Calculated properties

When Ge<sub>2</sub>PdRh<sub>2</sub> (P4/mbm, No. 127) is calculated with r2SCAN meta-GGA, the bulk resistivity times mean free path along the axis where the product is largest is 18.0 ×10⁻¹⁶ Ω m².